{"compound": "SrS2O6", "system": "Cl-on-S substitution (Cl_{S}) in a sheet, 25% Cl", "method": "hybrid DFT (HSE06)", "remark": "doubtful", "ionisation energy [eV]": 7.50}
{"compound": "Ca2YAu2AgIn3", "space_group": "Amm2", "system": "(010) surface, 13.5 Å film", "method": "DFT (r2SCAN)", "surface formation energy [J m-2]": 1.00}
{"compound": "BaSrSi (barium strontium silicide)", "space_group": "Pnma", "system": "(100) slab, 4.2 Å film", "method": "hybrid DFT (HSE06)", "mean nearest-neighbor separation [Å]": 3.340, "height difference between the highest and lowest nuclei in the film [Å]": 2.957, "shortest interatomic distance d_min [Å]": 3.305}
{"compound": "Ca3NTe", "space_group": "R-3m", "system": "Br-on-Te substitution (Br_{Te}), 1 in 7", "method": "rMS-RPBEl", "DOS within ~0.4 eV of EF [states/eV per atom]": 0.370}
{"compound": "Ti5SbP2", "space_group": "I4/mcm", "system": "Cl substituting for P, 25% Cl", "method": "DFT-PBEsol", "DOS within ~0.4 eV of EF [states/eV per atom]": 0.582}
{"compound": "Ni2GaSi", "space_group": "P4/mmm", "method": "DFT (r2SCAN)", "cell parameter a [Å]": 2.787, "lattice constant c [Å]": 5.870, "volumetric mass density [g/cm^3]": 7.837, "mean nearest-neighbor separation [Å]": 2.411, "shortest interatomic distance d_min [Å]": 2.360}
{"compound": "pseudobrookite Ti2MgO5", "system": "Ta-on-Mg substitution (Ta_{Mg}), 1 in 6", "method": "DFT (r2SCAN)", "remark": "doubtful", "total spin magnetic moment of the cell [μB]": 1}
{"compound": "Ga3P2As", "space_group": "C2/m", "system": "(001) slab, 10.0 Å film", "method": "r2SCAN+rVV10", "work function φ [eV]": 4.53}